Simulation summary

Crystal  Space group  Case  Theory  Ionization energy [eV]
FrNa$_{2}$AsS$_{4}$(100) slab  I-42m  7.2 Å film  HISS  6.54
LiBa2AgP2  P-6m2  (11-20) surface, 11.1 Å film  HSE06  3.51
InGa2P3  C2/m  (100) surface, 11.9 Å film  MS-B86bl  4.66
CaMg$_{5}$P$_{4}$(11-20) slab  P-3m1  6.3 Å film  HSE12s  4.93
paratellurite (tellurium dioxide)  -  (100) face, 12.1 Å film  r2SCAN+D4  5.97
SnTeS$_{4}$  -  neutral tellurium vacancy in a sheet, 36-atom cell  r2SCAN  6.28
plutonium triiodide (PuI$_{3}$)  Cmcm  two-dimensional (2D) nanosheet, 1 layer  HSE06+D3(BJ)  6.54
magnesium iodide (MgI$_{2}$)  R-3m  two-dimensional (2D) nanosheet, 3 layers  MS1  6.66